Computed values

[transition-state theory on r2SCAN+rVV10] single Ru adatom on Cu(111) with Zr in a quarter of its top layer (remark: not checked against measurements; the adatom is metastable, as it's lower once it enters or rearranges the surface; the added element's arrangement is assumed; the prefactor is assumed, and may be tenfold off): site-exchange rate per path with a top-layer atom, 25 °C = 0.70 s⁻¹, site-exchange rate per path with a top-layer atom, 100 °C = 220 s⁻¹, site-exchange rate per path with a top-layer atom, 250 °C = 160000 s⁻¹, site-exchange rate per path with a top-layer atom, 400 °C = 6.1e+06 s⁻¹